Q: What does optB86b-vdW give for a two-layer SnSSe on PtSe₂ heterostructure in the AbC CaB stacking, with Se-Sn-S sequence from the bottom in the top layer (stacking written from the bottom layer up, anion sites capitalized, lattice mismatch fully accommodated by strain) (remark: not checked against measurements)?
A: The out-of-plane potential difference (top minus bottom, in vacuum) is -270.3 mV.

Task: estimate the HSE06-D3(BJ) on r2SCAN+rVV10 geometries result for a bilayer of GaSe-type Ga2SSe (S-Ga-Ga-Se from the bottom) on PtSe2 in AbC BccB stacking (stacking written from the bottom layer up, anion sites capitalized, lattice mismatch fully accommodated by strain) (remark: not checked against measurements).
Answer: out-of-plane potential difference (top minus bottom, in vacuum) 257.5 mV

Task: estimate the rev-vdW-DF2 result for a bilayer of boron phosphide on MoSSe (S-Mo-Se from the bottom) in AbA Cb stacking (stacking written from the bottom layer up, anion sites capitalized, lattice mismatch fully accommodated by strain) (remark: not checked against measurements).
Answer: out-of-plane potential difference (top minus bottom, in vacuum) 946.2 mV, wavenumber of the rigid-layer shear mode 28.3 1/cm and layer-breathing phonon frequency with the layers treated as rigid 57.1 1/cm

Task: estimate the rev-vdW-DF2 result for parallel (P) GaSe-type AlSe on SnS₂, stacked AbC BccB from bottom to top (stacking written from the bottom layer up, anion sites capitalized, lattice mismatch fully accommodated by strain) (remark: not checked against measurements).
Answer: out-of-plane potential difference (top minus bottom, in vacuum) 146.7 mV, wavenumber of the rigid-layer shear mode 17.0 1/cm and layer-breathing phonon frequency with the layers treated as rigid 32.5 1/cm